Calculated properties

Within r2SCAN, the W-doped (11-23)[1-100] symmetric tilt GB in hcp Ru (one segregated atom for every 0.83 nm² of boundary) (remark: this method missed its lab check) is found to have a segregation energy from a substitutional site in bulk Ru (negative if bound) (most stable site) of -0.30 eV.